Within HSE06, Ni2Cu2Al3 (space group I4mm) (+1.2% biaxial strain in the (001) plane) is found to have a cell volume per atom of 12.3 Å3/atom. MnTiW2 (space group #129) was studied in r2SCAN, where its cell volume per atom equals 14.6 Å3/atom. Within r2SCAN, AlFeH6Na (space group #149) (-0.75% (0001) biaxial strain) is found to have a strain-induced change in total energy of 0.653 meV per atom and a mean in-plane stress σ∥ (positive = tensile) of -1.415 GPa. Within PBEsol, Ce2Cu2O2TeS (space group Imma) is found to have a unit cell dimension a of 5.564 angstrom, a unit cell dimension b of 5.679 angstrom, a cell length c of 17.32 angstrom, a ρ_calc of 7.268 g/cc and an average nearest-neighbor distance of 2.387 angstrom. CoFePdNi (space group P2/m) was studied in PBEsol+DMFT, where its largest lasting magnetic moment of any d shell in the paramagnetic regime equals 2.586 μ_B and its largest equal-time local magnetic moment of any d shell equals 2.797 μ_B. Within PBEsol, MnZn12 (space group #204) (using the MnAl12 cell parameters) is found to have a net magnetic moment μ of 0.22 μB per atom. RuSn8 (space group #189) was studied in r2SCAN, where its ρ_calc equals 7.588 g/cc, its average nearest-neighbor distance equals 2.871 angstrom, its unit cell dimension a equals 7.945 angstrom, its cell length c equals 4.206 angstrom and its mean distance between the ruthenium site and the 9 closest atoms equals 2.806 angstrom. NbNi2Ru2W (space group #44) was studied in HSE06, where its DOS within ~0.2 eV of EF equals 0.769 states/eV per atom.